Calculations on Mg on Nb's site in B-Nb2O5 [C2/c] (in the growth that favours it most, with chemical potentials relative to the elements of -5.62 eV for Mg and -7.36 eV for Nb) with r2SCAN with HSE06 band edges (remark: not checked against measurements) yield a formation energy at the VBM for charge state -1 of 6.67 eV, a formation energy at the VBM for charge state -3 of 9.26 eV and an E_form (EF at midgap) of 3.17 eV.
Calculations on Ru [P63/mmc] (in hydrostatic tension) with GGA-PBEsol yield a hydrostatic stress σh (tension positive) at 0.8% average linear strain of 7.83 GPa, a hydrostatic stress σh (tension positive) at 2% average linear strain of 17.8 GPa, a hydrostatic stress σh (tension positive) at 4% average linear strain of 30.6 GPa, a hydrostatic stress σh (tension positive) at 6% average linear strain of 39.5 GPa and a hydrostatic stress σh (tension positive) at 8% average linear strain of 45.3 GPa.
With r2SCAN+rVV10, we obtain for SiCl₄ on hydroxylated h-La₂O₃(0001) (10.0 OH/nm²) (not dissociated, surface concentration 0.83E14 cm-2) (remark: not checked against measurements; one of several forms of this termination; the surface is metastable, as it has a lower form; at best metastable, as a reacted form is lower in r2SCAN+rVV10; a bond of the surface opens) an electronic adsorption energy ΔE_ads, exothermic negative of -2.57 eV.
Calculations on an O atom (bonded to 2 Ga and 1 Zn; 2.61 Å from the defect) at an O vacancy holding one H (charge -1; as H on metal; the missing O was bonded to 2 In and 1 Ga; nearest metals Ga at 1.7 Å, In at 2.1 Å, Zn at 2.7 Å, In at 3.4 Å and Zn at 3.5 Å) in amorphous In-Ga-Zn oxide (In:Ga:Zn = 4:2:3) with LAK on r2SCAN geometries (remark: such values missed their lab check; a learned potential made the glass; it may ionize in a larger cell; metals trap two of the electrons, and in HSE06 such forms are almost never as stable as charge +1; includes a lasting rearrangement of the glass) yield a C_Q(¹⁷O) of 3.60 MHz.
With RPBE on r2SCAN+rVV10 geometries, we obtain for a shorted capacitor of polar (Pca21) Hf0.5Zr0.5O2 (001) between W(110) electrodes (8 cation planes thick, ordered alloy, bcc W strained to fit the film, abrupt single-domain model, polarization counted from cubic fluorite, with 1/2 O removed and 1/2 N added for each outermost cation at its top interface, at the bottom electrode) (remark: the same calculation in r2SCAN+rVV10 missed its lab check; includes any change in the interface's bonding) a change in electron barrier height on polarisation reversal (pointing away from the electrode minus towards it) of -0.36 eV.
With ωB97M-V//ωB97X-D3(BJ), we obtain for the gas-phase dissociative ionization e⁻ + MoO2Et → MoO2⁺ + C2H5 + 2 e⁻ (remark: not checked against measurements) a 0 K thermochemical threshold energy of 11.73 eV.
With ωB97X-D3(BJ), we obtain for gaseous IrO2F (name: fluorodioxoiridium) a stockholder (Hirshfeld) charge on Ir of 0.62 e, a Hirshfeld charge per O atom of -0.20 e and a stockholder (Hirshfeld) charge on F of -0.21 e.
With G₀W₀@r2SCAN + r2SCAN relaxation energies, we obtain for a substitutional Hf atom in diamond (C) (remark: not converged with the cell's size; spin-orbit coupling matters here, and is left out; less sure for a partly filled d or f shell; the host's gap may be too narrow; not checked against measurements) an acceptor ionization energy (0/-1) of 5.35 eV.